First-principles data

According to r2SCAN+rVV10, w-GaN:Lu with Lu at 8.33% of cation sites ((0001) film at +2% biaxial strain, one quasi-random Ga44Lu4N48 cell) has a mean Bader charge on Ga atoms of 1.65 e, a mean Bader charge on Lu atoms of 1.98 e and a mean Bader charge on N atoms of -1.68 e.
At the B3LYP-D4/C-PCM with 12 explicit outer waters level, aqueous [VO2(H3SiO4)(OH)]⁻ (tetrahedral, singlet, ligand bound by 1 O, protonated at O ×3; ligand, in any protonation state: silicate) shows a mean vanadium–ligand oxygen bond length of 1.810 Å, an average V=O bond length of 1.639 Å, a mean V–O(hydroxido) bond length of 1.795 Å, a count of donated hydrogen bonds to outer-sphere water of 4 and a number of hydrogen bonds accepted from outer-sphere water molecules of 8.
According to scalar-relativistic Hartree-Fock, the isolated neutral Kr–Ag diatomic system (lowest electronic state found, relative to the separate atoms) (remark: not checked against measurements) has a pair potential V(r) at r = 0.3 Å of 10199.4 eV, a pair potential V(r) at r = 0.35 Å of 6906.8 eV, a pair potential V(r) at r = 0.4 Å of 4910.6 eV, a pair potential V(r) at r = 0.45 Å of 3458.0 eV, a pair potential V(r) at r = 0.5 Å of 2483.8 eV and a pair potential V(r) at r = 0.6 Å of 1395.2 eV.
At the rev-vdW-DF2 level, a 3-atom cluster of aluminum on an α-cristobalite SiO$_2$(101) slab terminated with 4.9 single silanols nm⁻² (unreacted with the surface) (remark: the same calculation in r2SCAN+rVV10 missed its lab check; may include a change of the surface itself; rests on an intact structure that is metastable against reacting with the surface) shows an energy of the heaped or upright form less the flat-lying form of -0.22 eV.
According to B2GP-PLYP-D3(BJ)//ωB97X-D3(BJ), the gas-phase dissociative ionization e⁻ + GeCl4(NMe3) → GeCl3(NMe3) + Cl⁺ + 2 e⁻ (remark: not checked against measurements) has a 0 K thermochemical threshold energy of 16.13 eV.
At the r2SCAN+rVV10 level, BCl$_3$ adsorbed on H-terminated Si(100)-(2×1) with one H per dimer atom (coverage 0.85 per nm², intact) shows a surface deformation energy of 0.01 eV, an adsorbate contribution to the deformation energy of 0.00 eV, an interaction energy between the distorted adsorbate and distorted surface of -0.27 eV, an E$_{ads}$,nl (nonlocal dispersion part of the adsorption energy) of -0.20 eV, a change in zero-point vibrational energy on adsorption of 0.01 eV and a highest adsorbate harmonic frequency of 945 cm-1.
According to binary-encounter-Bethe (BEB) theory on Hartree-Fock orbitals with an ωB97M-V threshold, gaseous SiOI2 (name: diiodooxosilicon) (remark: not checked against measurements) has a peak total electron-impact ionisation cross-section of 13.1 Å² and an electron energy at the peak of the ionisation cross section of 64 eV.
At the HSE06 on r2SCAN geometries level, the recoil ejection of NH from the surface of β-phase Si$_3$N$_4$(0001) functionalized with 6.0 NH$_2$ nm⁻² and 6.0 NH nm⁻² (kick along the outward normal to the group NH as a whole, which has 2 N-Si bonds to the surface and whose N lies 2.35 Å below the highest atom, 1.50 nm² cell at 0 K) (remark: not checked against measurements) shows a rigid separation energy of neutral NH from the surface (no atoms relaxed) of 7.38 eV.
At the HSE06+rVV10 on r2SCAN+rVV10 geometries level, one Ta atom on unsupported monolayer h-BN with one missing N atom (where it lands from above, in a periodic sheet of 71 atoms) shows a top filled electronic level, measured from the vacuum level on the side where the atom sits of -4.58 eV and an ε$_{LUMO}$ relative to E$_{vac}$ on the atom's side of -2.52 eV.
According to rev-vdW-DF2, the elementary step Ru(C$_2$H$_5$)Cl$_3$* + * → Ru(C$_2$H$_4$)Cl$_3$* + H* on RuAl(100) with Al termination (remark: this method puts whole depositions too far uphill; the program warned about an electronic state) has a reaction energy at infinite separation of the adsorbed species of -0.02 eV.
At the r2SCAN level, an In atom (bonded to 6 O and 1 H; to 6 O without the defect; 2.38 Å from the defect) at interstitial H (charge -1; as H on metal; nearest metals In at 1.7 Å, In at 2.4 Å, In at 3.1 Å, Zn at 3.3 Å and Zn at 3.6 Å) in amorphous In-Ga-Zn oxide (In:Ga:Zn = 4:2:3) (remark: not checked against measurements; a learned potential made the glass; usually not the lowest form at this charge; without the cell's charged background, about 0.2 eV higher per unit of positive charge; with the core hole its sign may differ) shows an initial-state In 1s core-level binding energy shift relative to the In average in the defect-free film of 0.05 eV and an initial-state In 1s core-level binding energy shift relative to the same atom in the defect-free structure of -0.13 eV.
According to r2SCAN+rVV10, a regular near-interface Si–Si bond in SiO$_2$/Si(001) model 2 (1.9 Å into the Si from interface 1, total charge 0, reaction: Si-Si + H2O → Si-OH + H-Si) (remark: one path at one site in one model; not checked against measurements) has an activation energy of the forward reaction of 1.75 eV, a reverse barrier of 2.18 eV and an energy of reaction (final minus initial state) of -0.43 eV.
According to r2SCAN+rVV10, t-HfO$_2$ (space group P42/nmc) with 25% Zr placed in adjacent cation planes in turn, the planes perpendicular to c of the polar phase (stress-free, Hf24Zr8O64 cell) has a shortest edge length of the pseudo-cubic unit cell of 5.055 Å, a second-longest pseudocubic lattice parameter of 5.055 Å and a longest pseudocubic lattice constant of 5.184 Å.
At the PBEsol level, O_N in a stack of (001)-oriented m-HfO$_2$ between (001)-oriented TaN electrodes (4.3 Å inside the electrode from interface 1, at a site bonded to 6 Ta, 7.5×10¹³ per cm²) (remark: one site in one model) shows a Q$_{Bader}$(O) of -1.35 e.
According to ωB97X-D3(BJ), gaseous HfCl4(OH2)⁻ (doublet, anion of: aquatetrachlorohafnium) has a zero-point energy of 0.802 eV, a harmonic wavenumber of the lowest-frequency vibration of 47 cm-1 and a highest harmonic vibrational frequency of 3782 cm-1.
According to ωB97X-D3(BJ), gaseous AcOEt⁺ (doublet, cation of: ethyl acetate) has a lowest Hirshfeld group spin population ρ$_s$(CH$_3$) of 0.05, a Hirshfeld spin pop. per CH$_3$ group (max) of 0.09, a Hirshfeld spin population on the CH$_2$ group of 0.01, a minimum Hirshfeld spin population on any O atom of 0.03, a highest O Hirshfeld spin population of 0.79 and a Hirshfeld spin population on the C atom not bonded to H of 0.04.